First-principles data

Task: estimate the RPBE at r²SCAN's lattice result for nitrogen substituting for carbon neighboring a hydrogen interstitial defect in zinc-blende SiC (3C polytype, charge 0, C2v symmetry).
Answer: average distance between the defect H atom and 2 neighboring Si atoms 1.717 Å and average distance between the defect N atom and 2 neighboring Si atoms 1.860 Å